Simulation summary

Calculations on gaseous HfCp(NMe2)2 (name: (cyclopentadienyl)bis(dimethylamido)hafnium) with binary-encounter-Bethe (BEB) theory on Hartree-Fock orbitals with an ωB97M-V threshold (remark: not checked against measurements; Hartree-Fock's electronic state may differ from DFT's) yield an electron-impact ionisation rate coefficient for Maxwellian electrons at kT = 2 eV of 2.7e-15 m³/s, an electron-impact ionisation rate coefficient for Maxwellian electrons at kT = 3 eV of 1.2e-14 m³/s, an electron-impact ionisation rate coefficient for Maxwellian electrons at kT = 5 eV of 5.5e-14 m³/s and an electron-impact ionisation rate coefficient for Maxwellian electrons at kT = 10 eV of 2.4e-13 m³/s.
With rev-vdW-DF2, we obtain for the band of the Si-Si stretch of SiH2 bonded to Si (one mode per cell) at the reacting site after the step Si2H6(g) → Si2H5* + H* (at the two atoms of one dimer (bare Si and bare Si)) on clean, 2×1-reconstructed (001) face of silicon (2.4 nm² cell) (remark: the product may have lower forms) a harmonic frequency of 394 1/cm.
Calculations on an ordered monolayer of the sulfonic acid C18H38O3S (R-SO3H → RSO3* + H*, R = octadecyl, H* on a surface anion) on clean (0001) facet of α-phase Al2O3 (2.56 molecules per nm², 1 per cell) with optB88-vdW on rev-vdW-DF2 geometries (remark: not checked against measurements) yield a reaction energy per molecule relative to the uncoated surface and gas-phase molecules (negative = favorable) of -5.02 eV.
With r²SCAN+rVV10, we obtain for the removal of one surface atom as H2O(g) on hydroxylated anatase-phase TiO2(001), 4.7 terminal OH per nm², after adsorbing 1.6 HF per nm² (1.28 nm² cell) (remark: not checked against measurements; a rebuilt layer, which a real surface needn't reach; an upper bound) an energy required for removal at the least strongly held site found, any ligands being taken from the surface of 1.11 eV.
With r2SCAN meta-GGA, we obtain for Ga on Si's site next to interstitial C in 4H-SiC (space group P63mc) (4H polytype, charge +1, Cs symmetry, local vibrational mode: the only one, mainly a stretch of C-C) a harmonic vibrational frequency shift on substituting ¹³C for the defect's ¹²C of -36.6 1/cm and a harmonic frequency shift on substituting ¹³C for ¹²C at a neighbouring site 1.25 Å from the defect C atom of -35.1 1/cm.
Calculations on SiCl2I2(a) → SiClI2(a) + Cl(a) on the Si-terminated (10-12) face of NbSi2 with harmonic transition-state theory on rev-vdW-DF2 (remark: this method missed its lab check on barriers; only an estimate, as no saddle converged) yield a 200 °C forward rate constant, log10(k/s⁻¹) of 10.1, a 300 °C forward rate constant, log10(k/s⁻¹) of 10.5, a 400 °C forward rate constant, log10(k/s⁻¹) of 10.8, a log10(k_rev/s⁻¹) at 300 °C, per site at unit coverages of -2.3 and a log10 of the probability of reaction per surface impingement from the gas at 300 °C of -1.1.
Calculations on the aqueous cleavage of the B-N bond of B(OH)2-NHB(NH2)2 (a cluster model of boron nitride) by HF2⁻ (3 further explicit waters, etchant at 1 mol/L, associative path) with ωB97M-V/SMD//B3LYP-D4 (remark: this method missed its lab check; the change with temperature is unreliable) yield a Δ‡G at 80 °C (greatest increase from the reactants or any preceding local minimum) of 69.5 kJ mol⁻¹ and a log10(k_Eyring/s⁻¹) per bond at 80 °C with 1 mol/L etchant of 2.6.
With transition-state theory on r²SCAN+rVV10, we obtain for the reaction Si-N + H2O → Si-OH + H-N of one molecule with one Si-N bond in amorphous SiBCN with 8% H (modelled as Si28B24N54C8H10) (at one 1.86 Å bond picked for a low transition state, with the attacked Si bonded to 3 N and 1 C, and the leaving N to 3 Si at angles of 107° and 119° to the bond) (remark: not checked against measurements; the glass is a bond-switching model; no tunnelling or back reaction) a lg A at 25 °C (prefactor A in s⁻¹, incl. ZPVE contribution) of 14.4, a lg A at 400 °C (prefactor A in s⁻¹, incl. ZPVE contribution) of 13.6 and a lg A at 900 °C (prefactor A in s⁻¹, incl. ZPVE contribution) of 13.4.
With RPBE ΔSCF on r²SCAN+rVV10 geometries, we obtain for an O atom (bonded to N) of intact adsorbed NO on clean Ir(111) (coverage 0.98 per nm²) an O 1s core-level binding energy relative to EF (calibrated against one experimental peak) of 530.54 eV.
Calculations on a free-standing (110) film of 8 cation layers cut from monoclinic (P21/c) Hf0.5Zr0.5O2 (Hf and Zr in alternate planes, at +3% biaxial strain, bare) with r²SCAN+rVV10 (remark: not checked against measurements) yield a distance between cation planes 1 and 2, counting inward from the surface (average of top and bottom faces) of 1.171 Å, a distance between cation planes 2 and 3, counting inward from the surface (average of top and bottom faces) of 2.283 Å, a distance between cation planes 3 and 4, counting inward from the surface (average of top and bottom faces) of 1.352 Å and a distance between cation planes 4 and 5, counting inward from the surface (average of top and bottom faces) of 2.182 Å.
Calculations on the H–vacancy complex (H_i–V_Zn) in monoclinic ZnGaInO4 (space group P2/m) (Ga and Zn ordered in rows, charge 0, spin 1/2, about C1 symmetry, nucleus: Zn with 4 O at 1.97 to 2.00 Å, 2.0 Å from the atom with the most spin) with r²SCAN on HSE06 geometries (remark: this charge is never the stable one) yield a ⁶⁷Zn electric quadrupole coupling e²qQ/h of 9.71 MHz and a net spin within the atom's Voronoi cell of 0.006 electrons.
Calculations on HfCl4 adsorbed on a full inhibitor layer of butanethiol (bound by BuSH → C4H9S* + H*; 4.4 per nm²) on clean NiSi(010) facet (space group No. 62 in the Pnma setting, shortest lattice vector b) (1.13 nm² cell) with r²SCAN+rVV10 (remark: not checked against measurements; the slab has a lower form) yield a non-dissociative adsorption energy (negative if bound) of -0.62 eV.
Calculations on an O atom (bonded to 1 In and 2 Zn; 3.85 Å from the defect) at an O vacancy (charge +2; the missing O was bonded to 2 In and 2 Zn; nearest metals In at 2.0 Å, Zn at 2.4 Å, In at 2.7 Å, Zn at 2.8 Å and In at 3.4 Å) in a-InGaZnO (In:Ga:Zn = 4:1:1) with LAK on r²SCAN geometries (remark: such values missed their lab check; a learned potential made the glass; includes a lasting rearrangement of the glass) yield a ¹⁷O C_Q of 4.10 MHz.
With r²SCAN on r²SCAN+rVV10 geometries, we obtain for a C atom (bonded to 3 H and C) of intact adsorbed HexSH on clean Ru(0001) (coverage 0.99 per nm²) (remark: at best metastable, as a reacted form is lower) a Bader charge on C in the ground state of 0.01 e, a Bader atomic charge q(C) in the core-hole final state, hole charge counted of -1.11 e and a Bader electron gain ΔN of the adsorbate in response to core ionization (overestimates the transferred charge) of 0.37.
Calculations on the gas-phase dissociative electron attachment e⁻ + POBr → PBr + O⁻ with ωB97M-V//ωB97X-D3(BJ) (remark: not checked against measurements) yield a 0 K thermochemical threshold energy of 5.07 eV.
Calculations on the reaction HfCl4 → HfCl3* + Cl* at a full inhibitor layer of 1-hexene (bound by BuCHCH2 → C6H11* + ½ H2; 3.4 per nm²), less one molecule per cell, on clean W(110) (1.48 nm² cell) with rev-vdW-DF2//r²SCAN+rVV10 (remark: not checked against measurements; the inhibitors move aside, over an unknown barrier; the top may be a constrained point on the way into the layer) yield a TS energy relative to separated reactants of -0.34 eV and a transition-state energy difference between the inhibited and uninhibited surfaces (inhibited − uninhibited, each at its best site) of 2.28 eV.